First-principles data

Compound & System & Theory & Remark & Length of the shortest adsorbate-to-surface Hf-Cl bond [angstrom] & Largest Hf-F bond length change upon adsorption [angstrom] \\
\hline
HfF$_{4}$ adsorbed on silicon (100)-(2×1) terminated with one Cl per dimer atom & molecular adsorption, coverage 0.85 nm⁻² & r2SCAN+rVV10 & at best metastable, as a reacted form is lower in r2SCAN+rVV10 & 2.92 & 0.079 \\